Calculations on the reaction O-H* + Ru(EtCp)(dmpd) → O-Ru(EtCp)* + Hdmpd (Ru(EtCp)(dmpd) = (2,4-dimethylpentadienyl)(ethylcyclopentadienyl)ruthenium) at a full inhibitor layer of bis(dimethylamino)dimethylsilane (bound by SiMe2(NMe2)2 + H* → SiC4H12N* + C2H7N; 0.7 per nm²) on amorphous SiO2 with a methylated surface, used as a model of SiOCH, having 2.8 Si-CH3 and 1.4 OH per square nanometer (1.45 nm² surface unit cell, gas-phase pressure of 10 Pa) with transition-state theory on optB88-vdW//r2SCAN+rVV10 (remark: not checked against measurements; one patch of a glass that a learned potential made; the slab may have a lower form; with estimated vibrations) yield an Arrhenius activation energy for desorption of the gaseous product at 250 °C of 1.69 eV and a 250 °C desorption rate constant of the gaseous product, as log10(k/s⁻¹) of 3.4.